First-principles data

## CuCo₂Nb (Fm3̄m)
LDA results
density of states within about 0.2 eV of the Fermi level: 0.393 states/eV per atom
mean Fermi velocity: 3.475 10⁵ m/s

## Zn₆NbZr (P4/mmm)
PBEsol results
density of states within about 0.2 eV of the Fermi level: 0.513 states/eV per atom
shear modulus (Hill average): 63.94 GPa
Young's modulus (Hill average): 163.5 GPa
elastic constant C11: 175.4 GPa
elastic constant C12: 99.06 GPa
elastic constant C13: 95.04 GPa

## PtTiS₂Se₂ (P3̄m1), at p = 6 GPa
SG4 results
density of states within about 0.2 eV of the Fermi level: 0.251 states/eV per atom

## Ni₂VTiSi₄ (P4/mmm)
HSE06 results
density of states within about 0.2 eV of the Fermi level: 0.340 states/eV per atom
spin polarisation near the Fermi level: -4.93 %
largest spin moment on one atom: 1.228 μB

## ordered VW₀.₅Mo₀.₅ (Fm3̄m), at p = 3 GPa
v2-sregTM results
density of states within about 0.2 eV of the Fermi level: 0.763 states/eV per atom
mean Fermi velocity: 5.938 10⁵ m/s

## RhMnF₆ (R3̄)
r2SCAN-L results
remark: not the ground state
density of states within about 0.2 eV of the Fermi level: 0.611 states/eV per atom
spin polarisation near the Fermi level: 100 %
largest spin moment on one atom: 3.588 μB

## CuAl (P6/mmm), -2.4% uniaxial strain parallel to [11̄00]
r2SCAN+D4 results
density of states within about 0.2 eV of the Fermi level: 0.279 states/eV per atom
energy relative to the unstrained cell: 3.363 meV/atom
uniaxial stress, positive in tension: -3.382 GPa

## Al₂In₃Zr₃ (P6̄2m)
HSE06 results
density of states within about 0.2 eV of the Fermi level: 0.500 states/eV per atom
shear modulus (Hill average): 62.86 GPa
Young's modulus (Hill average): 155.2 GPa
elastic constant C11: 153.7 GPa
elastic constant C12: 62.45 GPa
elastic constant C13: 69.26 GPa

## PdNi3Si4 (Amm2), +2% biaxial strain in the (100) plane
PBEsol results
density of states within about 0.2 eV of the Fermi level: 0.291 states/eV per atom
energy relative to the unstrained cell: 5.219 meV/atom
mean in-plane stress, positive in tension: 3.396 GPa

## Nb3In (Pm-3n), at 12 GPa
r2SCAN+SOC results
density of states within about 0.2 eV of the Fermi level: 1.357 states/eV per atom

## ScLuSe₂ (R3̄m)
AM05 results
density of states within about 0.2 eV of the Fermi level: 0.537 states/eV per atom
mean Fermi velocity: 6.413 10⁵ m/s

## NiRhAl2 (P3m1), on the lattice of NiCuAl2
r2SCAN results
density of states within about 0.2 eV of the Fermi level: 0.570 states/eV per atom
mean Fermi velocity: 4.218 10⁵ m/s
Drude plasma energy (mean over directions): 5.259 eV
Drude plasma energy (in the basal plane): 5.865 eV
Drude plasma energy (along c): 3.766 eV
resistivity times mean free path, ρλ (mean over directions): 9.374 10⁻¹⁶ Ω m²